First-principles data

Within r²SCAN, the zirconium-sulfur pair (ZrHf–SO) in m-HfO₂ (most stable configuration of each charge state) (remark: not checked against measurements) is found to have an algebraically smallest eigenvalue of Pij, the elastic dipole tensor, in the 0 charge state (positive if the crystal expands) of -2.3 eV, an intermediate principal elastic dipole component, charge 0 (sign convention: positive = expansive) of 8.7 eV and a largest eigenvalue of the defect force-dipole tensor at charge 0 (positive when the defect expands the lattice) of 23.8 eV.

Cd on Mg's site next to a vacancy of Mg in MgO (space group Fm-3m) (in the lowest form on its migration path) was studied in r²SCAN (remark: not checked against measurements), where its lowest eigenvalue of the elastic dipole tensor in charge state -2, with the Fermi level at the VBM (positive for lattice expansion) equals 11.8 eV, its intermediate principal value of the force dipole tensor (elastic dipole, positive for dilation of the crystal) in the -2 charge state, EF at the valence band top equals 13.5 eV and its largest principal value of the elastic dipole tensor in charge state -2 with the Fermi level at the VBM (positive for lattice expansion) equals 15.0 eV.

Within DD-r2SCAN, the fluorine-magnesium pair (Fᵢ–Mg_{Si}) in alpha-quartz SiO₂ (most stable configuration of each charge state) (remark: the supercell may bias an open shell's anisotropy; not checked against measurements) is found to have a lowest eigenvalue of the elastic dipole tensor in charge state -2, with the Fermi level at the VBM (positive for lattice expansion) of 1.2 eV, an intermediate principal value of the force dipole tensor (elastic dipole, positive for dilation of the crystal) in the -2 charge state, EF at the valence band top of 5.5 eV and a largest principal value of the elastic dipole tensor in charge state -2 with the Fermi level at the VBM (positive for lattice expansion) of 8.7 eV.

Within GGA-PBEsol, the vacancy-scandium pair (VB–ScB) in zinc-blende BN (at the lowest point of the migration energy curve) (remark: not checked against measurements) is found to have a lowest eigenvalue of the elastic dipole tensor in charge state -3, with the Fermi level at the VBM (positive for lattice expansion) of 18.3 eV, an intermediate principal value of the force dipole tensor (elastic dipole, positive for dilation of the crystal) in the -3 charge state, EF at the valence band top of 41.5 eV and a largest principal value of the elastic dipole tensor in charge state -3 with the Fermi level at the VBM (positive for lattice expansion) of 50.5 eV.

Within DD-r2SCAN, the germanium-carbon pair (GeGa–CO) in monoclinic Ga₂O₃ (most stable configuration of each charge state) (remark: not checked against measurements) is found to have a lowest eigenvalue of the elastic dipole tensor in charge state -1, with the Fermi level at the VBM (positive for lattice expansion) of 7.0 eV, an intermediate principal value of the force dipole tensor (elastic dipole, positive for dilation of the crystal) in the -1 charge state, EF at the valence band top of 8.9 eV and a largest principal value of the elastic dipole tensor in charge state -1 with the Fermi level at the VBM (positive for lattice expansion) of 11.4 eV.

The hydrogen-calcium pair (Hᵢ–Ca_{Al}) in α-Al₂O₃ (most stable configuration of each charge state) was studied in r²SCAN (remark: not checked against measurements), where its algebraically smallest eigenvalue of Pij, the elastic dipole tensor, in the 0 charge state (positive if the crystal expands) equals 19.6 eV, its intermediate principal elastic dipole component, charge 0 (sign convention: positive = expansive) equals 24.0 eV and its largest eigenvalue of the defect force-dipole tensor at charge 0 (positive when the defect expands the lattice) equals 27.5 eV.

The fluorine-scandium pair (Fᵢ–Sc_{Si}) in 4H-SiC (space group P6₃mc) (most stable configuration of each charge state) was studied in HSE (remark: not checked against measurements), where its lowest eigenvalue of the elastic dipole tensor in charge state -2, with the Fermi level at the VBM (positive for lattice expansion) equals 21.9 eV, its intermediate principal value of the force dipole tensor (elastic dipole, positive for dilation of the crystal) in the -2 charge state, EF at the valence band top equals 25.6 eV and its largest principal value of the elastic dipole tensor in charge state -2 with the Fermi level at the VBM (positive for lattice expansion) equals 30.1 eV.

Within HSE, the lithium-silver pair (LiZn–AgZn) in wurtzite ZnO (most stable configuration of each charge state) (remark: not checked against measurements) is found to have an algebraically smallest eigenvalue of Pij, the elastic dipole tensor, in the 0 charge state (positive if the crystal expands) of 1.7 eV, an intermediate principal elastic dipole component, charge 0 (sign convention: positive = expansive) of 2.8 eV and a largest eigenvalue of the defect force-dipole tensor at charge 0 (positive when the defect expands the lattice) of 6.5 eV.

Palladium on a lattice site (PdGe) in diamond-cubic Ge (space group Fd3̄m) (most stable configuration of each charge state) was studied in DD-r2SCAN, where its lowest eigenvalue of the elastic dipole tensor in charge state +1, with the Fermi level at the VBM (positive for lattice expansion) equals -3.3 eV, its intermediate principal value of the force dipole tensor (elastic dipole, positive for dilation of the crystal) in the +1 charge state, EF at the valence band top equals -2.2 eV and its largest principal value of the elastic dipole tensor in charge state +1 with the Fermi level at the VBM (positive for lattice expansion) equals 5.1 eV.

The oxygen-platinum pair (Oᵢ–Pt_{Si}) in diamond cubic Si (space group Fd3̄m) (most stable configuration of each charge state) was studied in DD-r2SCAN, where its lowest eigenvalue of the elastic dipole tensor in charge state +1, with the Fermi level at the VBM (positive for lattice expansion) equals -0.3 eV, its intermediate principal value of the force dipole tensor (elastic dipole, positive for dilation of the crystal) in the +1 charge state, EF at the valence band top equals 1.5 eV and its largest principal value of the elastic dipole tensor in charge state +1 with the Fermi level at the VBM (positive for lattice expansion) equals 18.7 eV.

The hydrogen-calcium pair (Hᵢ–Ca_{Zr}) in baddeleyite (ZrO₂) (most stable configuration of each charge state) was studied in DD-r2SCAN (remark: not checked against measurements), where its lowest eigenvalue of the elastic dipole tensor in charge state -1, with the Fermi level at the VBM (positive for lattice expansion) equals 6.0 eV, its intermediate principal value of the force dipole tensor (elastic dipole, positive for dilation of the crystal) in the -1 charge state, EF at the valence band top equals 7.7 eV and its largest principal value of the elastic dipole tensor in charge state -1 with the Fermi level at the VBM (positive for lattice expansion) equals 16.5 eV.

Within DD-r2SCAN, the nitrogen-magnesium pair (NO–MgAl) in rhombohedral LaAlO₃ (space group R3̄c) (most stable configuration of each charge state) (remark: rough, as the host's stress is far from linear; the supercell may bias an open shell's anisotropy; not checked against measurements) is found to have a lowest eigenvalue of the elastic dipole tensor in charge state +3, with the Fermi level at the VBM (positive for lattice expansion) of 9.3 eV, an intermediate principal value of the force dipole tensor (elastic dipole, positive for dilation of the crystal) in the +3 charge state, EF at the valence band top of 24.1 eV and a largest principal value of the elastic dipole tensor in charge state +3 with the Fermi level at the VBM (positive for lattice expansion) of 39.4 eV.

The hydrogen-silver pair (Hᵢ–Ag_{Zn}) in cubic ZnS (most stable configuration of each charge state) was studied in r²SCAN (remark: not checked against measurements), where its lowest eigenvalue of the elastic dipole tensor in charge state +1, with the Fermi level at the VBM (positive for lattice expansion) equals 5.1 eV, its intermediate principal value of the force dipole tensor (elastic dipole, positive for dilation of the crystal) in the +1 charge state, EF at the valence band top equals 9.3 eV and its largest principal value of the elastic dipole tensor in charge state +1 with the Fermi level at the VBM (positive for lattice expansion) equals 10.3 eV.

Within r²SCAN, chromium incorporated on the tin sublattice (CrSn) in rutile SnO₂ (space group P4₂/mnm) (most stable configuration of each charge state) (remark: the spin is unsure; the supercell may bias an open shell's anisotropy; not checked against measurements) is found to have a lowest eigenvalue of the elastic dipole tensor in charge state +1, with the Fermi level at the VBM (positive for lattice expansion) of -14.1 eV, an intermediate principal value of the force dipole tensor (elastic dipole, positive for dilation of the crystal) in the +1 charge state, EF at the valence band top of -13.5 eV and a largest principal value of the elastic dipole tensor in charge state +1 with the Fermi level at the VBM (positive for lattice expansion) of -9.5 eV.

Within HSE, the vacancy-hafnium pair (VLa–HfLa) in hexagonal La₂O₃ (space group P3̄m1) (most stable configuration of each charge state) (remark: not checked against measurements) is found to have a lowest eigenvalue of the elastic dipole tensor in charge state -2, with the Fermi level at the VBM (positive for lattice expansion) of 0.8 eV, an intermediate principal value of the force dipole tensor (elastic dipole, positive for dilation of the crystal) in the -2 charge state, EF at the valence band top of 6.1 eV and a largest principal value of the elastic dipole tensor in charge state -2 with the Fermi level at the VBM (positive for lattice expansion) of 7.5 eV.

Within DD-r2SCAN, chromium incorporated on the gallium sublattice (CrGa) in CuAu-type InGaAs₂ (atomically ordered alloy, global-minimum geometry for each charge state q) (remark: not checked against measurements) is found to have an algebraically smallest eigenvalue of Pij, the elastic dipole tensor, in the 0 charge state (positive if the crystal expands) of -2.3 eV, an intermediate principal elastic dipole component, charge 0 (sign convention: positive = expansive) of -1.9 eV and a largest eigenvalue of the defect force-dipole tensor at charge 0 (positive when the defect expands the lattice) of 4.4 eV.